Compound	Symmetry	System	experiment	Method	Remark	Result
Sc3Al2N5	Immm	-	-	LDA	-	hole effective mass mh* harmonically averaged over directions 0.418 mₑ
Cu4RbP3	R-3m, No. 166	-	-	PBEsol	-	electronic density of states near the Fermi level (within about 0.2 eV) 0.452 states/eV per atom; G_VRH 29.20 GPa; VRH-averaged elastic modulus E 76.90 GPa; c11 115.5 GPa; c12 61.85 GPa; c13 37.99 GPa
Ga2MgSe3Te	P1, No. 1	[010] axis strained uniaxially by +0.75%	-	PBEsol	without LO-TO splitting	highest Γ-point phonon frequency 275 cm⁻¹
Cd6SnO8	Fm-3m	-	-	PET-OMAD-S (machine-learned potential)	-	G_VRH 47.12 GPa; VRH-averaged elastic modulus E 125.4 GPa; c11 182.7 GPa; c12 93.53 GPa; c44 48.87 GPa; ν (Hill average) 0.331
Pb5SnTe6	C2/m	-	-	GFN1-xTB (tight binding)	without LO-TO splitting	highest Γ-point phonon frequency 171 cm⁻¹
Mg2Ag4Si2Se5S3	P1	-	-	r2SCAN	-	volume 24 Å³/atom
bismuth orthoniobate	I41/a, No. 88	-	BiNbO4 (phase not stated): band gap 3.5 eV	PBE0	-	calculated energy band gap 4.7 eV
HfTiNb8	Cmmm	+3% biaxial strain in the (010) plane	-	r2SCAN	without LO-TO splitting	highest Γ-point phonon frequency 228 cm⁻¹
ordered In0.5Al0.5P0.5As0.5	Pmm2, No. 25	(001) plane strained biaxially by +2%	-	rVV10	-	strain-induced change in total energy 5.475 meV/atom; average in-plane stress (tensile positive) 1.732 GPa
In3GaAs4	P3m1	-	Ga0.25In0.75As (alloy, F-43m): thermal conductivity 0.08 W/(cm K), or 8 W/(m K) (polycrystal, 300 K)	PET-OMat-S (machine-learned potential)	-	orientation-averaged phonon thermal conductivity at 300 K 12.49 W m⁻¹ K⁻¹; phonon thermal conductivity perpendicular to the c-axis at 300 K 12.98 W m⁻¹ K⁻¹; κph ∥ c at 300 K 11.51 W m⁻¹ K⁻¹; average lattice thermal conductivity of the isotopically pure crystal at 300 K 12.53 W m⁻¹ K⁻¹
Sn4PbSeTe4	I4mm, No. 107	-	-	optB88-vdW	-	enthalpy of formation -0.4 eV per atom
CoMgB	P4/nmm, No. 129	-	-	RPA@r²SCAN	-	enthalpy of formation -0.1 eV per atom
NaAsTe2	R3m, No. 160	-	-	PBEsol	-	c13 20.49 GPa; c33 56.93 GPa; c44 11.39 GPa; ν (Hill average) 0.298; longitudinal wave speed cL in a polycrystal 3.333 km/s; speed of sound (shear waves, polycrystal) 1.787 km/s
Hf2Sc2O7	Fd-3m, No. 227	-	-	SevenNet-l3i5 (machine-learned potential)	-	lowest zone-centre optic mode frequency (negative when imaginary) -156.2 cm⁻¹
RbAlSe2	R-3m	-	-	SCAN	-	hole effective mass mh* harmonically averaged over directions 0.565 mₑ
AuRbSe2	P4/mbm, No. 127	-	-	PBEsol	-	incompressibility 23 GPa